DFT results

Task: estimate the r2SCAN meta-GGA result for UFe2Si2 (I4/mmm).
Answer: mean atomic volume 15.6 Å3/atom

Task: estimate the PET-OMat, by classical dynamics at 300 K result for Np2CeLaO6 (Pm) (temperature: 1600).
Answer: linear thermal expansion coefficient at 300 K from molecular dynamics with a universal interatomic potential 29.1 ppm/°C

Task: estimate the r2SCAN+rVV10 result for Tl2CdTe4 (I-4).
Answer: formation energy -0.23 eV/atom

Task: estimate the r2SCAN meta-GGA result for NbFe6Ga6 (P6/mmm).
Answer: largest site-resolved magnetic moment 2.49 μB, saturation magnetic polarisation J_s 0.00 T, absolute spin polarisation at the Fermi level 0.0 % and energy of the lowest non-ferromagnetic order relative to the ferromagnetic state -9 meV per magnetic atom